First-principles data

Q: What does r2SCAN+rVV10 give for the (100) surface of KFe(CN)$_3$ (Fm$\bar{3}$m) (no spin) (remark: may be polar)?
A: The E$_{surf}$ is 0.65 J/m².

Task: estimate the r2SCAN result for the (401) surface of AcPt2Si2 (C2/m).
Answer: E$_{surf}$ 1.21 J/m²

Task: estimate the r2SCAN+rVV10 result for the (111) surface of rock-salt PdH.
Answer: E$_{surf}$ 0.87 J/m²

Q: What does r2SCAN give for the (211) surface of CoAcO3 (Pm-3m) (another cut)?
A: The E$_{surf}$ is 1.75 J/m².

Task: estimate the r2SCAN+rVV10 result for the (10$\bar{1}$2) surface of CuSbTe$_2$ (P6$_3$mc) (remark: may be polar).
Answer: E$_{surf}$ 0.37 J/m²

Q: What does PBE give for the (101) surface of Pt$_2$BeB$_2$ (I4/mmm)?
A: The E$_{surf}$ is 1.06 J/m².

Task: estimate the r2SCAN+rVV10 result for the (001) surface of Yb$_2$Th$_8$Co$_5$Ni$_3$ (Pmm2) (no spin).
Answer: E$_{surf}$ 1.22 J/m²

Task: estimate the r2SCAN+rVV10 result for the (111) surface of LaBN$_2$ (Cmc2$_1$).
Answer: E$_{surf}$ 1.28 J/m²

Task: estimate the r2SCAN+rVV10 result for the (10-11) surface of AgTaO3 (R-3c) (remark: may be polar).
Answer: E$_{surf}$ 1.72 J/m²

Task: estimate the r2SCAN+rVV10 result for the (001) surface of La$_2$Ti$_2$Ge$_2$H$_3$ (I4/mmm).
Answer: E$_{surf}$ 1.31 J/m²

Task: estimate the PBE result for the (011) surface of CaSb$_2$ (P2$_1$/m).
Answer: E$_{surf}$ 0.40 J/m²

Task: estimate the PBE result for the (001) surface of LaScGa (I4/mmm).
Answer: E$_{surf}$ 0.55 J/m²

Task: estimate the r2SCAN+rVV10 result for the (103) surface of KPdPtGe$_2$ (I4mm).
Answer: E$_{surf}$ 0.79 J/m²

Task: estimate the r2SCAN result for the (100) surface of CaPdSb (F$\bar{4}$3m) (another cut).
Answer: E$_{surf}$ 0.81 J/m²

Task: estimate the r2SCAN result for the (100) surface of BaNiGe (Pnma) (no spin).
Answer: E$_{surf}$ 0.73 J/m²

Task: estimate the r2SCAN+rVV10 result for the (001) surface of Ti9Mo2Re6Cd2 (I4/mmm).
Answer: E$_{surf}$ 1.03 J/m²

Task: estimate the r2SCAN+rVV10 result for the (100) surface of KSiHS (Pnma).
Answer: E$_{surf}$ 0.51 J/m²

Task: estimate the PBE result for the (100) surface of NbRh$_2$ (Pnma).
Answer: E$_{surf}$ 2.26 J/m²

Task: estimate the r2SCAN result for the (0001) surface of ScHfV2Si2 (P-3m1).
Answer: E$_{surf}$ 1.57 J/m²

Task: estimate the r2SCAN result for the (0001) surface of Rb$_2$Pt$_3$Tl$_5$ (P6/mmm).
Answer: E$_{surf}$ 0.01 J/m²

Task: estimate the r2SCAN+rVV10 result for the (11-20) surface of RaAuSb (P63/mmc).
Answer: E$_{surf}$ 0.75 J/m²

Task: estimate the r2SCAN+rVV10 result for the (10-13) surface of BaGaGe (P63/mmc).
Answer: E$_{surf}$ 0.81 J/m²

Q: What does r2SCAN give for the (10-10) surface of Ba3Pd2Tl (P-3m1)?
A: The E$_{surf}$ is 0.42 J/m².

Task: estimate the r2SCAN+rVV10 result for the (110) surface of Pd$_3$In$_3$Ga$_4$ (Im$\bar{3}$m) (another cut).
Answer: E$_{surf}$ 1.14 J/m²

Task: estimate the r2SCAN result for the (0001) surface of CsBaAu4 (P6/mmm).
Answer: E$_{surf}$ 0.34 J/m²

Task: estimate the r2SCAN result for the (110) surface of khatyrkite (CuAl$_2$).
Answer: E$_{surf}$ 1.17 J/m²

Task: estimate the r2SCAN+rVV10 result for the (112) surface of ThRuSi3 (I4mm).
Answer: E$_{surf}$ 1.77 J/m²

Q: What does r2SCAN+rVV10 give for the (213) surface of Rb$_2$PdBr$_4$ (I4/mmm)?
A: The E$_{surf}$ is 0.19 J/m².

Task: estimate the r2SCAN result for the (001) surface of BaPd2Si (Pmmn).
Answer: E$_{surf}$ 0.53 J/m²

Task: estimate the r2SCAN result for the (001) surface of SrPtP (P2$_1$/c).
Answer: E$_{surf}$ 0.72 J/m²

Task: estimate the r2SCAN result for the (20-25) surface of LiY2Rh3 (R-3m).
Answer: E$_{surf}$ 1.43 J/m²

Task: estimate the r2SCAN result for the (0001) surface of Zr2HgBiN (P-3m1).
Answer: E$_{surf}$ 0.07 J/m²